Computed values

* Li2PdIn (F-43m), at 5 gigapascals: LDA volume 14.2 Å³/atom
* Sr2ZrRuO6 (Pmm2): PBE volume 13.6 Å³/atom
* YGaAlN3 (Cc): PBEsol volume 12.7 Å³/atom
* Ni6AuCu2Sn3 (P-3m1), biaxial ε∥ = +1%, (0001) plane: MACE-MPA-0 (machine-learned potential) volume 14.0 Å³/atom